Simulation summary

| Formula | Symmetry | System | Functional | Calculated minimum direct band gap [eV] |
|---|---|---|---|---|
| Cs2TlBiBr6 | Fm-3m | -2.4% biaxial strain in the (001) plane | HSE06@PBE | 1.896 |